Within detailed balance with unit sticking on rev-vdW-DF2, NiCp2 adsorbed on Ni/Si-terminated NiSi(010) (axes b < a < c) (remark: this method missed its lab check on binding energies) is found to have a desorption rate constant at 200 °C, log10(k/s⁻¹) of -3.0, a desorption rate constant at 300 °C, log10(k/s⁻¹) of 0.8 and a desorption rate constant at 400 °C, log10(k/s⁻¹) of 3.4.

adsorbed RuO₄ on Al-terminated RuAl(100) was studied in detailed balance with unit sticking on r2SCAN+rVV10//rev-vdW-DF2 (remark: the same calculation in rev-vdW-DF2 missed its lab check on binding energies; the surface itself rearranges), where its desorption rate constant at 200 °C, log10(k/s⁻¹) equals -69.4, its desorption rate constant at 300 °C, log10(k/s⁻¹) equals -54.2 and its desorption rate constant at 400 °C, log10(k/s⁻¹) equals -43.5.

Within detailed balance with unit sticking on optB88-vdW//rev-vdW-DF2, O2 adsorbed on Ru(10-11) (remark: the same calculation in rev-vdW-DF2 missed its lab check on binding energies; some starts fell apart, so it may be short-lived) is found to have a desorption rate constant at 200 °C, log10(k/s⁻¹) of -9.6, a desorption rate constant at 300 °C, log10(k/s⁻¹) of -5.1 and a desorption rate constant at 400 °C, log10(k/s⁻¹) of -2.0.

Within detailed balance with unit sticking on r2SCAN+rVV10//rev-vdW-DF2, MoOF₂ adsorbed on the Mo (111) facet (remark: the same calculation in rev-vdW-DF2 missed its lab check on binding energies) is found to have a desorption rate constant at 200 °C, log10(k/s⁻¹) of -48.6, a desorption rate constant at 300 °C, log10(k/s⁻¹) of -36.8 and a desorption rate constant at 400 °C, log10(k/s⁻¹) of -28.6.

IrF₄ adsorbed on the Al/Ir-terminated IrAl(110) surface was studied in detailed balance with unit sticking on optB88-vdW//rev-vdW-DF2 (remark: the same calculation in rev-vdW-DF2 missed its lab check on binding energies), where its desorption rate constant at 200 °C, log10(k/s⁻¹) equals -37.5, its desorption rate constant at 300 °C, log10(k/s⁻¹) equals -27.8 and its desorption rate constant at 400 °C, log10(k/s⁻¹) equals -21.0.

Within detailed balance with unit sticking on RPBE//rev-vdW-DF2, adsorbed AlH₂(CH₃O) on Al-terminated Al₃Ta(110) (remark: the same calculation in rev-vdW-DF2 missed its lab check on binding energies) is found to have a desorption rate constant at 200 °C, log10(k/s⁻¹) of -1.1, a desorption rate constant at 300 °C, log10(k/s⁻¹) of 2.1 and a desorption rate constant at 400 °C, log10(k/s⁻¹) of 4.4.

Al(CH₃)Cl₂ adsorbed on the Rh (111) facet was studied in detailed balance with unit sticking on rev-vdW-DF2 (remark: this method missed its lab check on binding energies), where its desorption rate constant at 200 °C, log10(k/s⁻¹) equals -4.1, its desorption rate constant at 300 °C, log10(k/s⁻¹) equals -0.5 and its desorption rate constant at 400 °C, log10(k/s⁻¹) equals 2.0.

cyclo[CH₂CH₂CH₂CHCH] on the Si termination of PtSi(011) (axis setting b < a < c) was studied in detailed balance with unit sticking on optB88-vdW//rev-vdW-DF2 (remark: the same calculation in rev-vdW-DF2 missed its lab check on binding energies), where its desorption rate constant at 200 °C, log10(k/s⁻¹) equals -0.8, its desorption rate constant at 300 °C, log10(k/s⁻¹) equals 2.5 and its desorption rate constant at 400 °C, log10(k/s⁻¹) equals 4.8.

Within detailed balance with unit sticking on r2SCAN+rVV10//rev-vdW-DF2, Co(iPr-amd)2 adsorbed on Co/Si-terminated CoSi2(110) (iPr-amd: N,N'-diisopropylacetamidinate) (remark: the same calculation in rev-vdW-DF2 missed its lab check on binding energies; may be bound too weakly, as this method favours another spin) is found to have a desorption rate constant at 200 °C, log10(k/s⁻¹) of -2.1, a desorption rate constant at 300 °C, log10(k/s⁻¹) of 2.2 and a desorption rate constant at 400 °C, log10(k/s⁻¹) of 5.2.

CH₃(ads) on hex. MoSi₂(101̄1) (Si-term.) was studied in detailed balance with unit sticking on optB88-vdW//rev-vdW-DF2 (remark: the same calculation in rev-vdW-DF2 missed its lab check on binding energies), where its desorption rate constant at 200 °C, log10(k/s⁻¹) equals -8.3, its desorption rate constant at 300 °C, log10(k/s⁻¹) equals -4.1 and its desorption rate constant at 400 °C, log10(k/s⁻¹) equals -1.1.

adsorbed MoOCl on Si-terminated Mo₃Si(110) was studied in detailed balance with unit sticking on rev-vdW-DF2 (remark: this method missed its lab check on binding energies), where its desorption rate constant at 200 °C, log10(k/s⁻¹) equals -36.2, its desorption rate constant at 300 °C, log10(k/s⁻¹) equals -26.7 and its desorption rate constant at 400 °C, log10(k/s⁻¹) equals -20.1.

Within detailed balance with unit sticking on rev-vdW-DF2, H₂O₂ adsorbed on the Cu (111) facet (remark: this method missed its lab check on binding energies) is found to have a desorption rate constant at 200 °C, log10(k/s⁻¹) of 11.4, a desorption rate constant at 300 °C, log10(k/s⁻¹) of 12.0 and a desorption rate constant at 400 °C, log10(k/s⁻¹) of 12.3.

Within detailed balance with unit sticking on r2SCAN+rVV10//rev-vdW-DF2, Co(CO)₃(NO) adsorbed on the Al/Co-terminated CoAl(110) surface (remark: the same calculation in rev-vdW-DF2 missed its lab check on binding energies; some starts fell apart, so it may be short-lived; the slab's lower magnetic state isn't used) is found to have a desorption rate constant at 200 °C, log10(k/s⁻¹) of -15.4, a desorption rate constant at 300 °C, log10(k/s⁻¹) of -9.5 and a desorption rate constant at 400 °C, log10(k/s⁻¹) of -5.4.

the SiH₂I₂ adsorbate on the Si termination of HfSi(210) (axis convention b < c < a) was studied in detailed balance with unit sticking on optB88-vdW//rev-vdW-DF2 (remark: the same calculation in rev-vdW-DF2 missed its lab check on binding energies; some starts fell apart, so it may be short-lived), where its desorption rate constant at 200 °C, log10(k/s⁻¹) equals -3.7, its desorption rate constant at 300 °C, log10(k/s⁻¹) equals 0.0 and its desorption rate constant at 400 °C, log10(k/s⁻¹) equals 2.5.

Within detailed balance with unit sticking on RPBE//rev-vdW-DF2, Zn(C₂H₅)Cl adsorbed on the Ir (111) facet (remark: the same calculation in rev-vdW-DF2 missed its lab check on binding energies; a bond is so stretched that an adsorbate may be little more than its pieces; some starts fell apart, so it may be short-lived) is found to have a desorption rate constant at 200 °C, log10(k/s⁻¹) of 10.5, a desorption rate constant at 300 °C, log10(k/s⁻¹) of 11.4 and a desorption rate constant at 400 °C, log10(k/s⁻¹) of 12.0.

SiH₂Br₂* on Si-terminated C54-TiSi₂(111) was studied in detailed balance with unit sticking on r2SCAN+rVV10//rev-vdW-DF2 (remark: the same calculation in rev-vdW-DF2 missed its lab check on binding energies; some starts fell apart, so it may be short-lived), where its desorption rate constant at 200 °C, log10(k/s⁻¹) equals 10.6, its desorption rate constant at 300 °C, log10(k/s⁻¹) equals 11.6 and its desorption rate constant at 400 °C, log10(k/s⁻¹) equals 12.3.

N(CH3)3 adsorbed on Al/Rh-terminated RhAl(110) was studied in detailed balance with unit sticking on r2SCAN+rVV10//rev-vdW-DF2 (remark: the same calculation in rev-vdW-DF2 missed its lab check on binding energies), where its desorption rate constant at 200 °C, log10(k/s⁻¹) equals 5.6, its desorption rate constant at 300 °C, log10(k/s⁻¹) equals 7.5 and its desorption rate constant at 400 °C, log10(k/s⁻¹) equals 8.8.

Within detailed balance with unit sticking on optB88-vdW//rev-vdW-DF2, CH3CH(CH3)NH2 adsorbed on Al/Ni-terminated NiAl(110) (remark: the same calculation in rev-vdW-DF2 missed its lab check on binding energies) is found to have a desorption rate constant at 200 °C, log10(k/s⁻¹) of 5.0, a desorption rate constant at 300 °C, log10(k/s⁻¹) of 7.0 and a desorption rate constant at 400 °C, log10(k/s⁻¹) of 8.4.

Within detailed balance with unit sticking on r2SCAN+rVV10//rev-vdW-DF2, Al(CH3)2Cp adsorbed on Al-terminated γ-TiAl(110) (remark: the same calculation in rev-vdW-DF2 missed its lab check on binding energies; some starts fell apart, so it may be short-lived; the slab's lower magnetic state isn't used) is found to have a desorption rate constant at 200 °C, log10(k/s⁻¹) of 5.9, a desorption rate constant at 300 °C, log10(k/s⁻¹) of 8.2 and a desorption rate constant at 400 °C, log10(k/s⁻¹) of 9.7.

Zn* on Co(0001) was studied in detailed balance with unit sticking on optB88-vdW//rev-vdW-DF2 (remark: the same calculation in rev-vdW-DF2 missed its lab check on binding energies), where its desorption rate constant at 200 °C, log10(k/s⁻¹) equals -0.4, its desorption rate constant at 300 °C, log10(k/s⁻¹) equals 2.0 and its desorption rate constant at 400 °C, log10(k/s⁻¹) equals 3.7.

AlH₃(N(CH₃)₃) on the (110) surface of tungsten was studied in detailed balance with unit sticking on r2SCAN+rVV10//rev-vdW-DF2 (remark: the same calculation in rev-vdW-DF2 missed its lab check on binding energies), where its desorption rate constant at 200 °C, log10(k/s⁻¹) equals -28.4, its desorption rate constant at 300 °C, log10(k/s⁻¹) equals -20.4 and its desorption rate constant at 400 °C, log10(k/s⁻¹) equals -14.8.

Within detailed balance with unit sticking on optB88-vdW//rev-vdW-DF2, SiCl₂F₂ on Si-terminated tetragonal WSi₂(112) (remark: the same calculation in rev-vdW-DF2 missed its lab check on binding energies) is found to have a desorption rate constant at 200 °C, log10(k/s⁻¹) of 12.2, a desorption rate constant at 300 °C, log10(k/s⁻¹) of 12.7 and a desorption rate constant at 400 °C, log10(k/s⁻¹) of 13.1.

Within detailed balance with unit sticking on rev-vdW-DF2, atomic Cl adsorbate on the Si termination of IrSi(011) (b < a < c) (remark: this method missed its lab check on binding energies) is found to have a desorption rate constant at 200 °C, log10(k/s⁻¹) of -24.2, a desorption rate constant at 300 °C, log10(k/s⁻¹) of -17.6 and a desorption rate constant at 400 °C, log10(k/s⁻¹) of -12.9.

Within detailed balance with unit sticking on r2SCAN+rVV10//rev-vdW-DF2, CpH adsorbed on Ni-terminated δ-Ni2Si(100) (axes b < a < c) (remark: the same calculation in rev-vdW-DF2 missed its lab check on binding energies) is found to have a desorption rate constant at 200 °C, log10(k/s⁻¹) of -7.1, a desorption rate constant at 300 °C, log10(k/s⁻¹) of -2.7 and a desorption rate constant at 400 °C, log10(k/s⁻¹) of 0.3.

CH₃CCH on N-terminated ε-TaN(101̄1) was studied in detailed balance with unit sticking on rev-vdW-DF2 (remark: this method missed its lab check on binding energies), where its desorption rate constant at 200 °C, log10(k/s⁻¹) equals -19.3, its desorption rate constant at 300 °C, log10(k/s⁻¹) equals -12.8 and its desorption rate constant at 400 °C, log10(k/s⁻¹) equals -8.3.